Calculated properties

* AlNaF5 [C2/c]: r2SCAN shifted to the HSE06 gap index of refraction for 589 nm light polarized perpendicular to the bc-plane 0.11, n (E ∥ b, λ = 589 nm) 0.14, RI at 589 nm (along c) 1.24